Computed values

With DFT-HSE06, we obtain for lutetium incorporated on the scandium sublattice (LuSc) in Mo1 Sc2 Si2 (No. 127) (1 in 12) a ΔE_sub of 0.35 eV.
With MACE-MPA-0+D3(BJ) (machine-learned potential), we obtain for vanadium incorporated on the platinum sublattice in Pt1 S6 Zr2 (No. 164) (1 in 4) a ΔE_sub of -0.60 eV.
With r²SCAN+D3(BJ)-ATM, we obtain for Ag substituting for Al (next to 10 Al and 2 Mo) in MoAl5 (C2/c) (1 in 30) a ΔE_sub of 0.49 eV.
With DFT-r2SCAN, we obtain for molybdenum incorporated on the titanium sublattice (MoTi) in Al1 Co3 Ti2 (No. 65) (1 in 8) a ΔE_sub of 1.30 eV.
With mBEEF, we obtain for Nb substituting for Ti in Zr3TiWSi3 (P-6c2) (1 in 4) (remark: doubtful: it includes the strain energy of another functional's geometry) a ΔE_sub of 0.17 eV.
With TM, we obtain for fluorine incorporated on the sulfur sublattice (FS) (6-fold site) in Nb3 S4 (No. 176) (1 in 16) (remark: doubtful: it includes the strain energy of another functional's geometry) a ΔE_sub of -0.43 eV.
Calculations on gold incorporated on the silver sublattice (AuAg) in Ag1 La4 Pt3 (No. 25) (1 in 4) with DFT-PBEsol yield a ΔE_sub of -1.13 eV.
Calculations on beryllium incorporated on the palladium sublattice (BePd) in pyrite-type palladium pernitride (1 in 8) with r²SCAN-L (remark: doubtful) yield a ΔE_sub of 0.04 eV.
With DFT-PBEsol, we obtain for antimony incorporated on the silicon sublattice (SbSi) (site 4 of 4) in Hf2 Ni1 Pd1 Si4 (No. 6) (1 in 16) a ΔE_sub of 0.61 eV.
Calculations on lithium incorporated on the zinc sublattice (LiZn) in Al2 Cu4 Ti1 Zn1 (No. 123) (1 in 4) with DFT-r2SCAN yield a ΔE_sub of -0.27 eV.
With DFT (LDA), we obtain for Ag substituting for Cu in HfCu2 (P6/mmm) (1 in 24) (remark: doubtful: it includes the strain energy of another functional's geometry) a ΔE_sub of 0.42 eV.
Calculations on tin incorporated on the selenium sublattice (SnSe) in stannite copper zinc germanium selenide (1 in 16) with N12 (remark: doubtful: it includes the strain energy of another functional's geometry) yield a ΔE_sub of 1.97 eV.